## Ge5Si2C in P3m1, neutral Ge vacancy (VGe) (site 3 of 5), calculated in a cell of 32 atoms
DFT-PBEsol results
average outward movement of the atoms coordinating the defect site: 0.250 Å
largest atomic shift in the host crystal: 0.478 Å